First-principles data

r2SCAN predicts that the Nb_Ga defect in beta-Ga2O3 (octahedral Ga site, charge +2) has a displacement of Nb from the lattice site of 0.09 Å.